| Formula | Case | Functional | Remark | Weakening of adsorption relative to the clean surface (positive if weaker) [eV] |
|---|---|---|---|---|
| Zn(C2H5)2 adsorbed on Mo(110) precovered with 10.7 F per nm² | 1.12 nm² cell | rev-vdW-DF2 | this method missed its lab check on clean surfaces; the layer rearranges into a higher form than its reference, and a lower one may exist; an adsorbed state may be short-lived; it may split as it lands; the layer has a lower arrangement that the search missed | 0.26 |
| N2H4 adsorbate on ruthenium (0001) with ethylbenzene preadsorbed at an areal density of 1.3 nm⁻² | 1.59 nm² cell, PhEt: ethylbenzene | r2SCAN+rVV10//rev-vdW-DF2 | the same calculation in rev-vdW-DF2 missed its lab check on clean surfaces; the clean surface's cell may differ in width | 0.43 |